Computed values

compound  space group  functional  volume [Å³ per atom]
rhombohedral Hf-V-Fe-W compound Hf4V3Fe3W2  R-3m  PBEsol  15.3
orthorhombic indium gold bismuth antimonide (In4Au8BiSb3)  Fmm2  PET-OMat-S (machine-learned potential)  24.2